{"compound": "C_Si + H near the 4H-SiC/SiO2 interface (polar faces)", "system": "depth 3.8 Å in the 4H-SiC, SiO2 on C-face (000-1), interface 2", "method": "HISS", "remark": "one site in one model; the passivant doesn't stay bonded at the defect; the same calculation in HSE06 missed its lab check", "E_t − E_v (+1/0), 4H-SiC [eV]": 1.61, "E_t − E_v (0/-1), 4H-SiC [eV]": 3.12}